{"formula": "a-Al2O3 with an OH site density of 7.2 sites/nm²", "case": "reaction [C3H4F3S]* + MoO2Cl2 → Cl* + [C3H4F3S]MoO2Cl at a full inhibitor layer of CF3C2H4SH (bound by CF3C2H4SH + OH* → C3H4SF3* + H2O; 2.7 per nm²), less one molecule per cell,, supercell area of 1.11 nm²", "xc": "r2SCAN+rVV10", "remark": "an unconfirmed saddle; one patch of a glass that a learned potential made; other bonds change too; the slab has a lower form", "TS bond length of the reacting Mo–S pair [Å]": 2.35, "TS bond length of the reacting Cl–Al pair [Å]": 2.97, "TS bond length of the reacting Mo–Cl pair [Å]": 2.71, "TS bond length of the reacting S–Al pair [Å]": 3.74}